First-principles data

HISS gives V_O + N near the interface of amorphous Al$_2$O$_3$ on beta-Ga$_2$O$_3$(-201) (0.7 Å into the amorphous Al2O3 from interface 2) (remark: one site in one model; includes a wider rearrangement of the stack; an unsure charge correction; the same calculation in HSE06 missed its lab check) an E(+5/+1) − E$_V$(β-Ga$_2$O$_3$) of 2.57 eV and an E(+5/0) − E$_V$(β-Ga$_2$O$_3$) of 2.61 eV.